Computed values

Task: estimate the DFT-r2SCAN result for β-Ga2O3 (C2/m) with Ta on 1.67% of the Ga sites (6.3×10²⁰ cm⁻³) (periodic array of neutral dopants, site beside 6 O, at the undoped r2SCAN lattice, no spin-orbit coupling) (remark: the same calculation in HSE06 missed its lab check).
Answer: Fermi energy measured from the top of the valence band 3.834 eV, increase in the optical gap ΔE$_g$,opt 0.876 eV, optical effective mass of electrons m*$_{opt}$ 0.402 m_0 and bare plasma energy 1.48 eV

Q: What does B3LYP-D4/C-PCM give for the second intermediate in the aqueous cleavage of the Ge-O bond of GeCl2(OH)-OGeH3 (a cluster model of GeO2) by water (3 further explicit waters, in pure water, associative path; at this point: adduct)?
A: The interatomic distance r(Ge-O) for the bond to the departing group is 1.795 Å.

Task: estimate the DD-PBE0 on HSE06 geometries result for a C atom occupying an O lattice site paired with a Si atom occupying a Hf lattice site in m-HfO$_2$ (charge +1, spin 1/2, on the O site with 4 Hf at a mean 2.20 Å, about C1 symmetry, nucleus: O with 3 Hf at 2.06 to 2.14 Å, 2.7 Å from the atom with the most spin) (remark: this charge is never the stable one).
Answer: a$_{iso}$(¹⁷O) -16.4 MHz, ¹⁷O anisotropic hfi parameter (A∥ − a)/2 -3.91 MHz, C$_Q$(¹⁷O) -1.05 MHz and Voronoi spin population of the atom 0.026 electrons

Task: estimate the LAK with a full core hole on r²SCAN geometries result for the mean spectrum of 8 random O atoms in amorphous 1:1:4 indium-gallium-zinc oxide (non-defective cell, melt-quench realization 4, spectrum broadened by 1 eV, photon energies calibrated using the experimental ZnO peak) (remark: not checked against measurements; a learned potential made the glass).
Answer: O K-edge XANES peak height (absolute cross section, peak 1 of 2) 0.90 Mb and absolute height of the 2nd of 2 peaks in the oxygen K-edge absorption spectrum 0.87 Mb

Task: estimate the r²SCAN-D4//ωB97X-D3(BJ) result for the product complex of the gas-phase ligand exchange SiBr4 + AlH(CH3)2 → SiHBr3 + Al(CH3)2Br (singlet) (remark: not checked against measurements).
Answer: H$_{rel}$ (298 K, separated reactants as zero) -119.1 kJ/mol

Task: estimate the DFT-PBEsol result for polar orthorhombic (Pca21) ZrO2 with N on 1.56% of the anion sites and F on 1.56% of the anion sites (Zr$_{32}$O$_{62}$NF periodic cell, no epitaxial constraint, relaxed lattice) (remark: not checked against measurements).
Answer: Hill bulk modulus, B$_H$ 209 GPa and G$_{VRH}$ 103 GPa

Task: estimate the HSE06 on r²SCAN geometries result for an In atom (bonded to 7 O at 2.07 to 2.57 Å) in amorphous 10:1:1 indium-gallium-zinc oxide (non-defective cell, melt-quench realization 1) (remark: such values missed their lab check, which had only other elements; a learned potential made the glass).
Answer: nuclear quadrupole interaction constant C_Q(¹¹⁵In) -381 MHz

Task: estimate the DFT-PBEsol result for the band of the bend of SiH bonded to three C (6 modes per cell) at the reacting site before the step SiH4(g) → SiH3* + H* (at two bonded surface atoms (bare Si and bare C)) on (11$\bar{2}$0)-oriented 4H-SiC with hydrogen surface termination outside the reaction site (A$_{cell}$ = 1.1 nm²) (remark: not checked against measurements; less sure, as it couples to atoms that were held).
Answer: per-cell infrared absorption intensity for light polarized normal to the surface 13 km/mol

Q: What does r²SCAN + SOC + Boltzmann transport with a constant relaxation time give for HfAg [P4/nmm] (r2SCAN structure) (remark: the same calculation in r2SCAN missed its lab check on Hall coefficients for a constant mean free path; a component's sign depends on the scattering that is assumed)?
A: The ordinary Hall coefficient R$_0$ at 295 K in a weak field parallel to a (negative for electron-like carriers) is -0.324 ×10⁻¹⁰ m³/C, the ordinary weak-field Hall coefficient at 295 K with the field along the c axis (negative for electron-like carriers) is 1.30 ×10⁻¹⁰ m³/C and the direction-averaged ordinary low-field Hall coefficient R$_H$ at 295 K (negative for electrons) is 0.218 ×10⁻¹⁰ m³/C.

Task: estimate the rev-vdW-DF2 result for CCHCCHCHO adsorbed on Ru(0001) (remark: this method missed its lab check).
Answer: reaction energy to form it from the gases CH$_4$, H$_2$O and H$_2$ 4.55 eV

Task: estimate the ωB97M-V/SMD//B3LYP-D4 result for Ge–Si bond oxidation in Ge(SiH$_3$)$_2$(OH)-SiH$_3$ (SiGe model cluster) by aqueous HO$_2$⁻ (3 additional explicit water molecules, 1 M etchant, stepwise oxidation) (remark: this method missed its lab check; ωB97M-V's barriers for Ge and SiGe are far above those from measured etch rates).
Answer: effective activation Gibbs energy at 25 °C (maximum rise above the lowest preceding minimum, reactants included) 40.5 kJ/mol, log10(k$_{Eyring}$/s⁻¹) per bond at 25 °C with 1 mol/L etchant 5.7 and log10 of the bimolecular Eyring rate constant per bond (L mol⁻¹ s⁻¹, 25 °C, dilute limit) 7.5

Q: What does r²SCAN ΔSCF on r²SCAN+rVV10 geometries give for a C atom (in C4H8O; bonded to H, O and C, and to O of the surface) of reacted butanal (turned into C4H9O2 (with OH from the slab, on Si)) on (101)-oriented α-cristobalite SiO$_2$ with a single-silanol surface concentration of 4.9 × 10¹⁴ cm⁻² (adsorbed at a surface density of 0.61 × 10¹⁴ per cm²) (remark: not checked against measurements; other products may be lower)?
A: The core-level C 1s binding-energy shift (relative to C bonded to H, O and C in gaseous butanal) is -0.04 eV, the initial-state part of the C 1s shift (relative to C bonded to H, O and C in gaseous butanal) is 1.09 eV and the final-state (screening) part of the C 1s shift (relative to C bonded to H, O and C in gaseous butanal) is -1.13 eV.